Computed values

an adlayer of CO on Si-terminated ZrSi2(021) (axes c < a < b), 0.92 nm² cell by harmonic free energies on optB88-vdW//rev-vdW-DF2 (remark: not checked against measurements; rough, and ignores reactions) → steady coverage at thermodynamic equilibrium under 10 Pa CO at 200 °C 0.0 per nm², steady coverage at thermodynamic equilibrium under 10 Pa CO at 300 °C 0.0 per nm², steady coverage at thermodynamic equilibrium under 10 Pa CO at 400 °C 0.0 per nm²
one Pd atom on free-standing monolayer 1H-WSe2 with two Se vacancies, one in each face and as close as they can be by r²SCAN+rVV10 (remark: this method missed its lab check) → E_sheet + E_free atom − E_sheet+atom at the most stable site 4.31 eV, transition-state energy relative to the isolated atom, for passage through the sheet -1.35 eV, formation energy at the most stable site, referenced to bulk Pd 0.13 eV, energy relative to bulk Pd at the transition state for passing through 3.09 eV, energy at the most stable site relative to an adatom on the pristine sheet -2.05 eV, transition-state energy for passing through the sheet, relative to an adatom on the pristine sheet 0.91 eV
amorphous Al2O3 with 7.2 OH per 100 Å² of surface, reaction O-H* + Ru(EtCp)2 → O-Ru(EtCp)* + EtCpH (Ru(EtCp)2 = bis(ethylcyclopentadienyl)ruthenium) at a full inhibitor layer of acetic acid (bound by AcOH + OH* → C2H3O2* + H2O; 5.4 per nm²), less one molecule per cell,, at a gas pressure of 10 Pa, in a 1.11 nm² simulation cell by transition-state theory on ωB97M-V//r²SCAN+rVV10 (remark: not checked against measurements; from a constrained structure, not a true saddle; one patch of a glass that a learned potential made; the reference layer relaxed to a lower form; the slab has a lower form; with estimated vibrations) → Arrhenius activation energy of the reaction from the adsorbed state at 250 °C 2.54 eV, log10[k(250 °C)/s⁻¹] for the adsorbed precursor state reacting -12.6, log10(k_rev/s⁻¹) at 250 °C 8.3, log10 of the reaction probability at 250 °C -22.5
gaseous Al(OSiH3), name: (siloxo)aluminium by r²SCAN-D4//ωB97X-D3(BJ) (remark: not checked against measurements) → IP_vert 8.86 eV, IE_ad 8.67 eV
Rh(C2H4)2Cp adsorbed on Rh(111) precovered with 1.9 (Cp) per nm², 1.57 nm² surface supercell by optB88-vdW//rev-vdW-DF2 (remark: the same calculation in rev-vdW-DF2 missed its lab check on clean surfaces) → formation energy (against Rh(C2H4)2Cp(g)) -1.04 eV, ΔE_ads relative to the clean surface (positive = weaker adsorption) 0.34 eV
reaction WF4(OH)(g) → WF4(g) + OH(g) by B2GP-PLYP-D3(BJ)//ωB97X-D3(BJ) (remark: not checked against measurements) → dissociation energy at 0 K 4.01 eV
H_i near the a-ZrO2/a-SiO2 interface, d = 4.6 Å from interface 1 into a-ZrO2, bonding: 1 O (q = +1), 3 Zr (q = -1) by DFT-HSE06 (remark: one site in one model; its depth differs with its charge; this method missed its lab check; includes rebonding) → mass-weighted structural difference between the equilibrium geometries in charge states +1 and -1 7.1 amu^½ Å
gas-phase reaction SiH2I2 + HF → SiHFI2 + H2 by ωB97M(2)//PBE0-D3(BJ) → ΔH_rxn at 298 K -117.2 kJ mol⁻¹
acetic acid adsorbed on bare β-Mo2N(001), molecularly adsorbed at 0.69 per nm² by r²SCAN+rVV10 (remark: the surface is metastable, as it has a lower form) → surface preparation energy (distortion to the adsorption geometry) 0.32 eV, deformation energy of the adsorbate 3.59 eV, adsorbate-surface interaction energy relative to the deformed fragments -5.85 eV, nonlocal vdW term of the adsorption energy -0.43 eV
one Ne atom on free-standing graphene with a divacancy by transition-state theory on rev-vdW-DF2 on r²SCAN+rVV10 geometries (remark: not checked against measurements; rough, by a factor of ten or more; no tunnelling) → log10 of the number of permeation-barrier crossings per pore per second from feed gas at 1 bar and 25 °C -93.5, log10 of the number of permeation-barrier crossings per pore per second from feed gas at 1 bar and 400 °C -38.1
SiCl3N(C(CH3)(NCH3))(CH3)* → SiCl2N(C(CH3)(NCH3))(CH3)* + Cl* on the Ni/Si-terminated NiSi(111) surface by optB88-vdW//rev-vdW-DF2 (remark: the same calculation in rev-vdW-DF2 missed its lab check; a lower, chelated state may have been missed) → forward activation barrier from the adsorbed reactant 0.80 eV
Cu (Fm-3m), N-P pair (interstitial N and P on Cu's site), 108-site supercell by PBEsol on rescaled r²SCAN geometries (remark: not checked against measurements) → binding energy of the lowest-energy configuration found (positive = attractive) 0.448 eV
product complex of the gas-phase reaction HfCpCl3 + SiH(OSiH3)3 → HfHCl3 + Si(OSiH3)3(cyclo[CHCHCHCHCH]), singlet; second reactant: a molecular model of a hydride; surface modeled: silica by ωB97X-D3(BJ) → Hf–C distance (bond broken in the reaction) 3.03 Å, Mayer bond order of the Hf–C bond broken in the reaction 0.33, Si–H distance (bond broken in the reaction) 1.80 Å, Mayer bond order of the Si–H bond broken in the reaction 0.34, r(Hf–H) for the bond made in the reaction 1.91 Å, Mayer bond order for the hafnium–hydrogen bond established in the course of the reaction 0.57
amorphous TiO2 with 4.1 OH per 100 Å² of surface, reaction O-H* + MoO2Cl2 → O-MoO2Cl* + HCl, at a gas pressure of 10 Pa, in a 1.46 nm² simulation cell by transition-state theory on optB88-vdW//r²SCAN+rVV10 (remark: r2SCAN+rVV10 missed its lab check on sticking probabilities; a higher saddle may lie on the way; one patch of a glass that a learned potential made) → Arrhenius activation energy of the reaction from the adsorbed state at 250 °C 0.36 eV, log10[k(250 °C)/s⁻¹] for the adsorbed precursor state reacting 10.1, log10(k_rev/s⁻¹) at 250 °C 10.3, log10 of the reaction probability at 250 °C 0.0
Si(100)-(2×1):H,NH2 (one of each per dimer, NH2 at the same end of every dimer in a row), band of the bend of SiH bonded to three Si (2 modes per cell) at the reacting site after the step N-H* + SiMe3(NMe2) → N-SiMe3* + HNMe2, 1.2 nm² supercell by r²SCAN+rVV10 (remark: not checked against measurements; this method's intensities are noisy on Si and Ge, and weak ones by twofold or more; the product may have lower forms) → infrared intensity I_⊥ (per cell, field perpendicular to the surface plane) 0.8 km/mol
amorphous In-Ga oxide (In:Ga = 1:1), O atom (bonded to 1 In and 2 Ga; 2.39 Å from the defect) at interstitial H (charge -1; as H on metal; nearest metals In at 1.8 Å, Ga at 2.1 Å, In at 2.3 Å, Ga at 3.3 Å and In at 3.4 Å) by HSE06 on r²SCAN geometries (remark: such values missed their lab check; a learned potential made the glass; usually not the lowest form at this charge) → oxygen-17 quadrupolar coupling C_Q 5.65 MHz
bcc wolfram, r²SCAN geometry by DFT-PBEsol → G/A (ballistic) across (001) 0.963 ×10¹⁵ S/m², G/A (ballistic) across (110) 0.884 ×10¹⁵ S/m², G/A (ballistic) across (111) 0.928 ×10¹⁵ S/m²
α-gallium mononitride, Vac_N–Vac_Ga, charge state -2 by DFT-r2SCAN (remark: such values missed their lab check, which had only other elements) → Ga 2p binding-energy shift from the defect-free crystal in the initial-state approximation (average of 3 atoms 2.3 Å from the defect center) -0.13 eV, Ga 2p binding-energy shift from the defect-free crystal in the initial-state approximation (average of 6 atoms 3.3 Å from the defect center) -1.09 eV, Ga 2p binding-energy shift from the defect-free crystal in the initial-state approximation (average of 3 atoms 3.9 Å from the defect center) -1.10 eV
iodine transfer from adsorbed SiI3OH to the Si-terminated (10-11) surface of hexagonal MoSi2 to form adsorbed SiI2OH by optB88-vdW//rev-vdW-DF2 (remark: the same calculation in rev-vdW-DF2 missed its lab check) → forward activation barrier from the adsorbed reactant 0.69 eV, saddle-point energy with respect to the gaseous reactant -0.24 eV
aqueous-phase hydrolysis by H2O of the Si–N bond of the SiO_xN_y model cluster Si(NHSiH3)(OSiH3)(OH)-NHSiH3, model with 3 extra explicit waters, reacting associatively in pure water by LC-ωPBE-D3(BJ)/SMD//B3LYP-D4 (remark: this method missed its lab check; in ωB97M-V/SMD it lies below a neighboring minimum, so is no barrier from that side) → G(TS1) − ΣG(isolated reactants) at 25 °C (Si–O bond formation and 2 H transfers) 82.4 kJ mol⁻¹, Gibbs energy ΔG of transition state 2 (transfer of hydrogen) relative to the infinitely separated reactants at 25 °C 80.0 kJ mol⁻¹, free energy at 25 °C of the third activated complex (cleavage of the Si-N bond) with the separated reactants taken as zero 28.9 kJ mol⁻¹
Si dangling bond (backed by three O) with added Cl near the interface of SiO2 on Si(001), 3.1 Å deep in a-SiO2, measured from interface 1 by HISS (remark: one site in one model; the site was built around H, so may be tight; a lower structure may be missing; not checked against measurements) → passivation reaction energy ΔE_r (products minus reactants, Cl2 molecules as the atom reservoir, E_F at mid-gap of Si) -3.83 eV, E(products) − E(reactants) for passivation by HCl yielding 1/2 H2, with ε_F at silicon midgap -2.81 eV
*SiHOH → *SiOH + *H over Ru(10-11) by RPBE//rev-vdW-DF2 (remark: not checked against measurements) → reaction energy at infinite separation of the adsorbed species -0.82 eV
Pt(CH3C(O)CHC(CH2)O) adsorbed on Si-terminated PtSi(011) (axes b < a < c) by r²SCAN+rVV10//rev-vdW-DF2 (remark: the same calculation in rev-vdW-DF2 missed its lab check) → formation energy referenced to solid Pt and gas-phase CH4, H2O and H2 4.35 eV
GeH2GeH + H⁻ channel of DEA to gaseous Ge2H4, parent molecule: digermene by r²SCAN-D4//ωB97X-D3(BJ) (remark: not checked against measurements) → 0 K thermochemical limit for the reaction 2.12 eV
a free-standing (100) film of 2 cation layers cut from body-centred tetragonal (P42/mnm) AlN, indexed on a 5.3 × 5.3 × 3.1 Å cell, bare by LDA on r²SCAN+rVV10 geometries (remark: not checked against measurements; the film left that phase as it relaxed, and what it became depends on the search) → slab energy in excess of the bulk crystal divided by the total area of both surfaces 1.460 J m-2, total energy with respect to the bulk wurtzite structure (space group P63mc) 825.3 meV per cation, vacuum-level difference ΔE_vac between the two sides (absolute value) 0.00 eV
the second transition state in the aqueous cleavage of the Ge-Si bond of GeH-Si at a corner of a ten-atom cage cut from silicon and capped with H, as on a (111) face, with Si elsewhere (a cluster model of SiGe) by OH⁻, 3 further explicit waters, etchant at 1 mol/L, direct path with no adduct; at this point: H transfer by ωB97M-V/SMD//B3LYP-D4 → partial charge on the central Ge from IAO population analysis 0.50 e, q_IAO(leaving Si) -0.02 e
amorphous In-Zn mixed oxide with a molar In-to-Zn ratio of 2:1, O atom (bonded to 4 In; to 3 In without the defect; 3.36 Å from the defect) at interstitial H (charge -1; as a hydroxyl; nearest metals In at 2.5 Å, Zn at 2.6 Å, In at 2.7 Å, In at 2.9 Å and In at 2.9 Å) by DFT-r2SCAN (remark: not checked against measurements; a learned potential made the glass; it may ionize in a larger cell; metals trap two of the electrons, and in HSE06 such forms are almost never as stable as charge +1; includes a lasting rearrangement of the glass; without the cell's charged background, about 0.2 eV higher per unit of positive charge; with the core hole its sign may differ) → initial-state O 1s core-level shift (CLS) from the mean O binding energy in the defect-free film -0.15 eV, initial-state O 1s core-level shift (CLS) from the same atom's binding energy in the pristine structure -0.25 eV
α-quartz silicon(IV) oxide (No. 154), Li_i–C_Si, charge state -1 by DFT-r2SCAN → Bader partial charge q on one silicon atom lying 3.2 Å from the defect center 3.23 e, Bader partial charge q on one silicon atom lying 3.3 Å from the defect center 3.20 e, Bader partial charge q on one oxygen atom lying 3.5 Å from the defect center -1.62 e, average partial charge from Bader analysis of 2 oxygen atoms 3.6 Å away from the defect center -1.62 e, Bader partial charge q on one oxygen atom lying 3.7 Å from the defect center -1.62 e, Bader partial charge q on one oxygen atom lying 3.9 Å from the defect center -1.63 e
the reaction acac* + NH3* → Hacac* + NH2* on Co(0001), Hacac: acetylacetone (enol), acac: acetylacetonate by r²SCAN+rVV10//rev-vdW-DF2 (remark: not checked against measurements) → reaction energy at infinite separation of the adsorbed species 0.78 eV
wurtzite AlN doped with 4.17% B on the cation sites, (0001) film, +3% biaxial strain, Al46B2N48 SQS cell, homogeneous polarization switching via the h-BN-like structure by r²SCAN+rVV10 → P_s = ΔP/2 along the c axis 123.2 μC cm⁻², average relative displacement of anions and cations on polarization reversal 1.070 Å, effective charge per anion over the polarisation reversal path -3.04 e
amorphous Ga-Zn mixed oxide with a molar Ga-to-Zn ratio of 1:5, O atom (bonded to 3 Zn at 1.93 to 1.96 Å), melt-quench model no. 1, without defects by LAK on r²SCAN geometries (remark: such values missed their lab check; a learned potential made the glass) → oxygen-17 quadrupolar coupling C_Q 4.07 MHz
Si3H8* → SiH3SiH2SiH2* + H* on the Si-terminated NiSi2(111) surface by harmonic transition-state theory on RPBE//rev-vdW-DF2 → log10 of the reverse rate constant in s⁻¹ at 300 °C, per site at unit coverages 0.0, log₁₀ of the surface reaction probability per collision from the gas phase at 300 °C -14.5